YFeSi (Pnma, #62) / WC (remark: doubtful: it includes the strain energy of another functional's geometry) / formation energy: -0.64 eV per atom
TaTiCo3Cu (R3m, #160) / PBEsol / formation energy: -0.19 eV per atom
Pt2Cu3Au3 (Pm, #6), Pm ordered phase, 33% dissimilar pairs / TM (remark: doubtful: it includes the strain energy of another functional's geometry) / formation energy: -0.02 eV per atom
ordered Mg0.5Zn0.5HfPt2 (R-3m, #166) / rev-vdW-DF2 (remark: doubtful: it includes the strain energy of another functional's geometry) / formation energy: -0.94 eV per atom